Computed values

| formula | system | functional | shortest bond from adsorbate C to surface Y [Å] | largest C-C bond length change upon adsorption [Å] | largest change in C–H bond distance upon adsorption [Å] |
|---|---|---|---|---|---|
| C2H4 on C-type (bixbyite) Y2O3(111) after fluorination to 3.1 bridging F per square nanometre | coverage 0.52 × 10¹⁴ cm⁻², molecular state | r²SCAN+rVV10 | 3.05 | 0.006 | 0.005 |